First-principles data

ordered Cd0.25Zn0.75Se (space group R3m), biaxial ε∥ = +1.2%, (11-20) plane
functional: HSE06
lattice parameter a: 4.128 Å
unit cell dimension c: 40.95 Å
ρ_calc: 5.203 g cm⁻³
nearest-neighbor distance averaged over all atoms: 2.502 Å
minimum first-shell distance around Cd: 2.612 Å
longest Cd–X distance (X = first-shell neighbor): 2.667 Å

Nb5Pd (space group Cmmm)
functional: r2SCAN
lattice parameter a: 4.660 Å
b: 13.51 Å
unit cell dimension c: 3.319 Å
ρ_calc: 9.072 g cm⁻³
nearest-neighbor distance averaged over all atoms: 2.788 Å
minimum first-shell distance around Nb: 2.759 Å

C1 Si1 (space group Imm2), biaxial ε∥ = -1.6%, (100) plane
functional: r2SCAN
lattice parameter a: 3.106 Å
b: 9.238 Å
unit cell dimension c: 4.428 Å
ρ_calc: 3.144 g cm⁻³
nearest-neighbor distance averaged over all atoms: 1.746 Å
minimum first-shell distance around Si: 1.890 Å
measured: unstrained C1 Si1 (α (hexagonal), P63mc): density = 3.21 g/cm³

Si1 Zr2 (space group I4/mcm), biaxial ε∥ = +0.8%, (001) plane
functional: r2SCAN
lattice parameter a: 6.681 Å
unit cell dimension c: 5.274 Å
ρ_calc: 5.939 g cm⁻³
nearest-neighbor distance averaged over all atoms: 2.774 Å
minimum first-shell distance around Si: 2.637 Å
longest Si–X distance (X = first-shell neighbor): 2.842 Å
measured: unstrained Si1 Zr2 (CuAl2 type (C16), I4/mcm): a = 6.612, c = 5.294 Å (X-ray diffraction); unstrained Si1 Zr2 (I4/mcm): density = 5.99 g/cm³

Ag1 Al4 Cu2 Ir1 (space group P3m1)
functional: r2SCAN
lattice parameter a: 4.197 Å
unit cell dimension c: 7.846 Å
ρ_calc: 7.425 g cm⁻³
nearest-neighbor distance averaged over all atoms: 2.526 Å

Au2 Ba1 Se1 Si1 Te3 (space group P1), -1.6% uniaxial strain parallel to [100]
functional: HSE06
lattice parameter a: 6.911 Å
b: 7.141 Å
unit cell dimension c: 6.977 Å
ρ_calc: 6.513 g cm⁻³
nearest-neighbor distance averaged over all atoms: 2.579 Å
minimum first-shell distance around Te: 2.523 Å

S1 Te5 Zr3 (space group P3m1)
functional: r²SCAN+rVV10
lattice parameter a: 3.932 Å
unit cell dimension c: 19.88 Å
ρ_calc: 5.888 g cm⁻³
nearest-neighbor distance averaged over all atoms: 2.829 Å

Mg3 O8 Si2 Zn1 (space group Cm)
functional: HSE06
lattice parameter a: 9.405 Å
b: 2.760 Å
unit cell dimension c: 9.415 Å
ρ_calc: 4.383 g cm⁻³
nearest-neighbor distance averaged over all atoms: 1.847 Å
conventional unit cell angle β: 90.01 degrees

FeCuC5N6O (space group I4mm)
functional: HSE06
lattice parameter a: 7.103 Å
unit cell dimension c: 11.03 Å
ρ_calc: 1.668 g cm⁻³
nearest-neighbor distance averaged over all atoms: 1.238 Å
longest N–X distance (X = first-shell neighbor): 1.152 Å

Hf5Cd (space group P4/mmm)
functional: r2SCAN
lattice parameter a: 3.152 Å
unit cell dimension c: 13.29 Å
ρ_calc: 12.64 g cm⁻³
nearest-neighbor distance averaged over all atoms: 3.122 Å
average distance from Cd to its 12 nearest neighbors: 3.135 Å

Cd2 Hg2 Mg1 Se5 (space group I-4m2), -2.4% uniaxial strain parallel to [110]
functional: HSE06
lattice parameter a: 4.302 Å
unit cell dimension c: 30.83 Å
ρ_calc: 6.087 g cm⁻³
nearest-neighbor distance averaged over all atoms: 2.638 Å
minimum first-shell distance around Se: 2.585 Å
longest Se–X distance (X = first-shell neighbor): 2.668 Å

SrInAs (space group P3m1)
functional: r2SCAN
lattice parameter a: 4.321 Å
unit cell dimension c: 5.605 Å
ρ_calc: 5.082 g cm⁻³
nearest-neighbor distance averaged over all atoms: 2.902 Å